Computed values

r2SCAN meta-GGA run on tetragonal perovskite BiCoO3 finished: largest atomic magnetic moment = 2.62 μB, saturation magnetisation μ_0M_s = 0.00 T, energy change from FM to the most stable non-FM ordering = -188 meV per magnetic atom [experimental value: ordered moment 3.24 μB (tetragonal, for Co)]
r2SCAN meta-GGA run on Li7Ti2Al3 (space group P4mm) finished: ρ_calc = 1.80 g/cm3, E_compound − E_competing phases = 71 meV per atom, cohesive energy Ec = 2.72 eV atom⁻¹, DOS(EF) = 0.36 per eV per atom